First-principles data

1. Sc2Ni2Pt (P4/mbm): DFT-r2SCAN minimum Ni–Ni interatomic distance 2.31 Å, d_NN(Sc–Ni) 2.54 Å, d_NN(Ni–Pt) 2.67 Å
2. Sr2MnIrO6 (I4/m): r2SCAN+U elastic stiffness constant C11 248 GPa, elastic stiffness constant C12 90.7 GPa, elastic stiffness constant C13 117 GPa, elastic stiffness constant C33 212 GPa, elastic stiffness constant C44 63.4 GPa, elastic stiffness constant C66 81.2 GPa
3. YTe3 (Cmcm): r2SCAN+rVV10 mean Y Bader volume 16.2 Å³, mean Te Bader volume 34.6 Å³
4. Ti2MnPtC (P4/mmm): DFT-r2SCAN density of states at the Fermi level 0.76 per eV per atom
5. NdCrOS2 (C2/m): DFT-r2SCAN elastic stiffness constant C44 67.3 GPa, elastic stiffness constant C55 57.5 GPa, elastic stiffness constant C66 64.9 GPa, elastic stiffness constant C15 1.5 GPa, elastic stiffness constant C25 12.5 GPa, elastic stiffness constant C35 -0.4 GPa
6. La8Cu2Zn (C2/m): DFT-r2SCAN elastic stiffness constant C46 -1.3 GPa
7. KBaBP2O8 (Cc): r2SCAN shifted to the HSE06 gap optical absorption edge at 1 μm⁻¹ (direct transitions only) 7.99 eV, theoretical energy difference ΔE (absorption onset minus band gap) 0.79 eV, optical absorption edge at 10 μm⁻¹ (direct transitions only) 8.67 eV, optical absorption coefficient for vertical transitions at a wavelength of 589 nm 0.00 per μm, maximum theoretical PV efficiency for a 0.5-micrometer-thick absorber (direct absorption only) 0.0 %
8. InTa2Se4 (Imm2): r2SCAN+rVV10 In 5s partial density of states at the Fermi level per eV per In atom 0.031, In 5p partial density of states at the Fermi level per eV per In atom 0.083, Ta 5d partial density of states at the Fermi level per eV per Ta atom 0.97, Se 4p partial density of states at the Fermi level per eV per Se atom 0.098